O vacancy near the interface of Al2O3 on cation-terminated In0.5Ga0.5As(001), 5.8 Å into the amorphous Al2O3 from interface 1, the upper cation-terminated (001) face of In0.5Ga0.5As against Al2O3, total charge +1, reaction: H in the O vacancy → the vacancy + H on a nearby anion
functional: HISS
remark: one path at one site in one model; not checked against measurements
E_TS − E_IS: 2.58 eV